{"formula": "Ta3N5 glass", "case": "reaction Ta-N + H2 → Ta-H + H-N of one molecule with one Ta-N bond, at one 2.18 Å bond picked as typical, with the attacked Ta bonded to 6 N, and the leaving N to 3 Ta at angles of 92° and 95° to the bond", "xc": "transition-state theory on r2SCAN+rVV10", "remark": "not checked against measurements; a learned potential made the glass; the search is unsure in glasses with a metal; the attacked bond doesn't fully break; no tunnelling or back reaction", "base-10 logarithm of the per-bond reaction rate in s⁻¹ under equilibrium with the gas phase (p = 1 bar, T = 400 °C)": -8.8, "base-10 logarithm of the per-bond reaction rate in s⁻¹ under equilibrium with the gas phase (p = 1 bar, T = 900 °C)": -2.3}